the gas-phase dissociation SbCl2(SMe) → SbCl2 + SMe was studied in r2SCAN-D4//ωB97X-D3(BJ) (remark: not checked against measurements), where its dissociation energy at 0 K equals 2.46 eV.
Within r2SCAN+rVV10, a free-standing (100) film of 12 cation layers cut from monoclinic (P21/c) Hf0.5Zr0.5O2 (Hf and Zr in alternate planes, bare) (remark: not checked against measurements) is found to have a surface stress along the 5.21 Å cell edge (tensile positive) of 0.78 N/m, a diagonal component of the surface stress tensor perpendicular to the 5.21 Å lattice vector (tension taken as positive) of -0.53 N/m and an absolute off-diagonal component of the surface stress tensor, with one axis along the 5.21 Å cell edge of 0.01 N/m.
TaCl<sub>5</sub>⁻ formation through loss of neutral NH<sub>3</sub> in DEA to gaseous TaCl<sub>5</sub>(NH<sub>3</sub>) was studied in PBE0-D3(BJ)//ωB97X-D3(BJ) (remark: not checked against measurements), where its thermodynamic threshold (T = 0 K) equals -1.31 eV.
Within optB88-vdW//r2SCAN+rVV10, the reaction [C5H7N2]* + Ru(tmm)(CO)3 → [C5H7N2]Ru(tmm)(CO)2* + CO (Ru(tmm)(CO)3 = tricarbonyl(trimethylenemethane)ruthenium) at a full inhibitor layer of 1,3-dimethylimidazol-2-ylidene (bound by IMe → C5H7N2* + ½ H2; 3.4 per nm²), less one molecule per cell, on clean copper (111) surface (cell footprint 1.48 nm²) (remark: not checked against measurements; from a constrained structure, not a true saddle) is found to have a saddle-point energy relative to the isolated reactants of 2.68 eV and an activation barrier relative to the adsorbed state of 3.35 eV.
Within r2SCAN+rVV10, Sm-doped monoclinic ZrO<sub>2</sub> (P21/c) with Sm on 6.25% of cation sites and charge-compensating vacancies on 1.56% of O sites (stress-free, Zr<sub>30</sub>Sm<sub>2</sub>O<sub>63</sub> SQS supercell, one configuration) is found to have an effective coordination number of Sm of 6.8, an average bond length of Sm of 2.318 Å, an effective coordination number of Zr of 6.6, an average bond length of Zr of 2.139 Å, an effective coordination number of O of 3.4 and an average bond length of O of 2.147 Å.
Within HISS + transition-state theory with r2SCAN prefactors, H interstitial in 1:2:1 (In:Ga:Zn) amorphous In-Ga-Zn oxide (independent structural model 7 with 171 atoms) (remark: a learned potential made the glass; the activation energy is too high, to judge by measurements) is found to have a log10 D (cm²/s) at 100 °C, E<sub>F</sub> at the CBM, with trapping in charge state -1 of -16.8, a log10 D (cm²/s) at 300 °C, E<sub>F</sub> at the CBM, with trapping in charge state -1 of -11.4 and a log10 D (cm²/s) at 400 °C, E<sub>F</sub> at the CBM, with trapping in charge state -1 of -10.0.
wurtzite AlN with a La cation site fraction of 8.33% and every dopant column along c fully occupied (unstrained single-domain Al<sub>44</sub>La<sub>4</sub>N<sub>48</sub> supercell) was studied in DFT-LDA (remark: not checked against measurements), where its elastic stiffness constant C<sub>11</sub> equals 335 GPa, its elastic stiffness constant C<sub>12</sub> equals 141 GPa, its elastic stiffness constant C<sub>13</sub> equals 102 GPa, its elastic stiffness constant C<sub>33</sub> equals 380 GPa and its elastic stiffness constant C<sub>44</sub> equals 92 GPa.
Within r2SCAN meta-GGA, an In atom (bonded to 5 O; 3.77 Å from the defect) at an O vacancy holding one H (charge +1; as H on metal; the missing O was bonded to 3 In and 1 Zn; nearest metals Zn at 2.0 Å, In at 2.2 Å, In at 2.5 Å, In at 2.5 Å and In at 3.6 Å) in amorphous InGaZnO_x (In/Ga/Zn molar ratio 3/1/2) (remark: not checked against measurements; a learned potential made the glass; without the cell's charged background, about 0.2 eV higher per unit of positive charge; with the core hole its sign may differ) is found to have an initial-state indium 1s core-electron binding energy minus its mean value in the film without defects of 0.05 eV and an In 1s binding energy shift in the initial-state approximation, relative to the same atom without the defect of 0.07 eV.